non-crystalline InGaZnO4 formed by cooling at 270 kelvin per picosecond, Zn atom (bonded to 4 O at 1.92 to 2.26 Å), defect-free quenched configuration #3
functional: LAK on r2SCAN geometries
remark: such values missed their lab check; a learned potential made the glass
⁶⁷Zn NQCC (C_Q): 33.2 MHz